formula	symmetry	method	reflectance (450 nm) [%]	reflectance (550 nm) [%]	reflectance (633 nm) [%]	reflectance (650 nm) [%]
Ga2Hf5N3	R-3m	DFT (r2SCAN)	56	60	55	55
SrGaAl	No. 187	DFT (r2SCAN)	39	30	53	54
La7Zn3	No. 12	DFT (r2SCAN)	67	70	68	68
TiFe2Pt	P4/mmm	DFT (r2SCAN)	58	65	62	62
Ti3Ni12Sb	No. 123	DFT (r2SCAN)	65	63	66	66
Ti2MoSn	No. 63	DFT (r2SCAN)	52	54	53	52
La5Se7	No. 12	r2SCAN+rVV10	26	22	20	20
ScZr2Cu	No. 99	DFT (r2SCAN)	54	55	59	60
SrCu2Al	No. 194	DFT (r2SCAN)	57	65	65	65
SrMgGa2Al	No. 119	DFT (r2SCAN)	51	58	58	57
Au4GaSn5	No. 71	DFT (r2SCAN)	68	72	76	77
HfTa5Mn6	No. 65	DFT (r2SCAN)	60	58	57	57
Ta3W2Ir	No. 123	DFT (r2SCAN)	56	62	62	62
Zr8CuAl2	No. 123	DFT (r2SCAN)	53	59	58	58
Sr2AgAuBi2	No. 156	r2SCAN+rVV10	52	61	51	49
Ba2ScPd7P3	No. 119	DFT (r2SCAN)	43	47	47	48